Computed values

crystal  case  theory  remark  C_Q (e²qQ/h) of ⁶⁷Zn [MHz]
low-density amorphous structure of InGaZnO4 at 5.53 grams per cubic centimetre  Zn atom (bonded to 5 O at 1.93 to 2.27 Å), undefected host, quenched structure no. 8  r²SCAN with semicore states  such values missed their lab check; a learned potential made the glass  -15.5